Computed values

Within DFT (PBEsol), Ru transport along the Σ11 (113)/[1-10] symmetric tilt grain boundary in face-centred cubic Ir (remark: the same calculation in r2SCAN missed its lab check; not relaxed in its magnetic state) is found to have an energy change on segregation from the lowest-energy site in bulk Ir (negative if energetically favourable) of 0.00 eV.